Computed values

compound, symmetry, functional, compression modulus [GPa]
Bi2Ca2RbCs, P4mm, DFT-PBEsol, 17